Calculations on the magnesium zinc phosphide MgZnP in C2/m, #12 with PET-OMat-S (machine-learned potential) yield a ΔHf of -0.34 eV per atom. Calculations on the tin molybdenum sulfide SnMoS4 in Cm, #8 (+4.5% (100) biaxial strain) with rVV10 yield a mean atomic volume of 22.7 Å3/atom. Calculations on Cd4Zn2SeTe5 in P3m1, #156 (+1.5% (0001) biaxial strain) with Stillinger-Weber (force field) (remark: without LO-TO splitting) yield a highest Γ-point phonon frequency of 282 cm-1. With DFT-LDA, we obtain for intermetallic TaRu2 in Cmmm, #65 a ΔHf of -0.24 eV per atom. Calculations on ZnHg4S3Se2 in R3m, #160 (with the lattice vectors of Cd4ZnS3Se2) with PET-OMAD-S (machine-learned potential) yield a lowest optical-branch frequency at the BZ center (negative for an imaginary mode) of 14.18 cm-1. With PET-OMAD-S (machine-learned potential), we obtain for the magnesium mercury zinc telluride MgHg2Zn2Te5 in Imm2, #44 an incompressibility of 42 GPa. With r²SCAN, we obtain for PdSn in Pnma (remark: without LO-TO splitting) a highest Γ-point phonon frequency of 185 cm-1. Calculations on AgMg2GaS4 in I-42m with mBJ yield a computed band gap Eg of 3.20 eV. With r2SCAN+D3(BJ), we obtain for intermetallic MgRuPdIn in F-43m, #216 (-0.8% (111) biaxial strain) a DOS near EF (about ±0.2 eV) of 0.381 states/eV per atom, an average band velocity magnitude at EF of 6.139 10⁵ m/s, a ΔE vs. the undeformed cell of 2.011 meV atom⁻¹ and an average of the two in-plane principal stresses (tension taken as positive) of -2.588 GPa. With HSE, we obtain for the cesium lithium palladium fluoride CsLiPdF6 in P312, #149 a computed minimum vertical band gap of 4.748 eV. Calculations on the magnesium tungsten sulfide MgWS4 in P2/c, #13 with r²SCAN yield a mean atomic volume of 20.5 Å3/atom. Calculations on HgHBr in P1, #1 (with the lattice vectors of HgHI) with HSE06+D3(BJ) yield a computed minimum vertical band gap of 2.580 eV. With HSE, we obtain for nickel monoboride in P6_3/mmc, #194 a lowest optical-branch frequency at the BZ center (negative for an imaginary mode) of 178.7 cm-1. With HISS+SOC, we obtain for AlBa2SbO6 in Fm-3m, #225 (remark: without LO-TO splitting) a highest Γ-point phonon frequency of 773 cm-1. With PBEsol+DMFT, we obtain for intermetallic Cu2Co2PtNi in P4/mmm, #123 (+0.5% (001) biaxial strain) a largest long-lived d-shell local moment in the paramagnetic state of 1.513 μB, a largest unscreened (instantaneous) d-shell local moment of 1.834 μB and a quasiparticle mass renormalisation of 5.215. With GGA-PBEsol, we obtain for ZnLaAsO in R-3m, #166 a unit cell dimension a of 4.068 Å, a c of 31.70 Å, a volumetric mass density of 6.475 g/cm3 and a mean nearest-neighbour distance of 2.420 Å.